DFT results

r2SCAN+rVV10 predicts that one W atom on free-standing pristine monolayer 1H-MoTe2 (where it lands, in a periodic sheet of 63 atoms) has a HOMO energy relative to the vacuum level on the atom's side of -4.64 eV and an ε_LUMO relative to E_vac on the atom's side of -4.02 eV.
PBEsol gives wurtzite-type GaN with gadolinium substituted on 33.3% of the cation sites ((0001) film at -1% biaxial strain, one quasi-random Ga32Gd16N48 cell) (remark: not checked against measurements) a c-axis longitudinal speed of sound under open-circuit conditions of 5.79 km/s.
r2SCAN+rVV10 predicts that the reaction EtSH → C2H5S* + H* (EtSH = ethanethiol) on clean Mo(110) (1.12 nm² cell) (remark: not checked against measurements) has a final-state energy with products adsorbed, relative to reactants at infinite separation of -3.67 eV.
r2SCAN-D4//PBE0-D3(BJ) gives the gas-phase reaction TaCl3(OH)2 → TaCl3(OH) + OH (remark: not checked against measurements) a bond dissociation enthalpy (BDE) at 298 K of 437.9 kJ mol⁻¹.
detailed balance with unit sticking on r2SCAN+rVV10//rev-vdW-DF2 predicts that SiCl2 adsorbed on the (110) facet of tetragonal-phase MoSi2 terminated by molybdenum and silicon (remark: the same calculation in rev-vdW-DF2 missed its lab check on binding energies) has a desorption rate constant at 200 °C, log10(k/s⁻¹) of -10.7, a desorption rate constant at 300 °C, log10(k/s⁻¹) of -6.0 and a desorption rate constant at 400 °C, log10(k/s⁻¹) of -2.7.
r2SCAN+rVV10 predicts that one Co atom on free-standing monolayer graphene with a single C vacancy at 2% biaxial stretching (where it lands) has a QB(Co) of 0.66 e, a Hirshfeld magnetic moment of Co of 0.41 μ_B, a net magnetic moment (spin) of 1 μ_B and a minimum Co–C separation of 1.76 Å.
rev-vdW-DF2 gives a single F-for-Al substitution 4.4 Å under the mixed Al–Ir termination of IrAl(110) (remark: this method missed its lab check on pure metals) a substitutional formation energy E_f (μ_F from gaseous HF minus 1/2 H2, μ_Al from bulk solid Al) of 5.72 eV.
r2SCAN + Landauer transport predicts that Mg at the Σ17 (410)[001] symmetric tilt grain boundary in fcc Cu (substituting for Cu, 1.26 solute atoms per nm²) (remark: this method missed its lab check on pure metals' clean boundaries; may not be converged) has a solute-induced increase in specific grain boundary resistance of 0.002 fΩ m², a specific resistance of 0.131 fΩ m², a mean probability of electron backscattering at the interface of 13.0 % and a G/A (Landauer) of 0.9881 ×10¹⁵ S/m².
HSE06-D3(BJ)//r2SCAN+rVV10 gives the reaction Sr* + 2 F* + H2(g) → Sr vacancy + SrHF(g) + HF(g) at a top Sr atom (originally bonded to 7 F) on (111) SrF2 (1.29 nm² cell) (remark: r2SCAN+rVV10 missed its lab check on which materials etch) an overall ΔE per removed atom of 8.75 eV.
rev-vdW-DF2//r2SCAN+rVV10 predicts that fluorine adatom on the bare monoclinic HfO2 (001) facet (coverage 0.95 per nm²) (remark: not checked against measurements; the surface is metastable, as it has a lower form; a bond of the surface opens) has an adsorbate binding energy Eb (more negative = stronger binding) of -3.70 eV and an adsorption energy relative to ½ F2 of -2.52 eV.
r2SCAN + Boltzmann transport predicts that CrB-type VB (#63) (remark: this method missed its lab check) has an a-axis phonon-limited resistivity at 673 K of 37.8 micro-ohm cm, a ρph along the b axis at 673 K of 25.6 micro-ohm cm, an electron-phonon resistivity at 673 K along [001] of 25.6 micro-ohm cm and a ρph,avg at 673 K (average over directions) of 28.7 micro-ohm cm.
r²SCAN gives Ru substituting for Sc at the Σ5 (310)[001] symmetric tilt grain boundary in L12 Al3Sc (substituting for Sc 2.8 Å from the boundary plane, one solute atom per 1.06 nm²) (remark: not checked against measurements) a solute binding energy relative to a substitutional site in bulk Al3Sc, negative if bound of -0.77 eV.